tetragonal Pd2CaGeSi(100) surface (I4mm), d_slab = 6.3 Å; HSEsol+SOC; WF 3.94 eV
triclinic CuNb2O6 (copper niobate) (P-1), (100) facet, d_slab = 7.3 Å; GGA-PBEsol (remark: not the ground state); highest spin moment of any atom 0.591 μ_B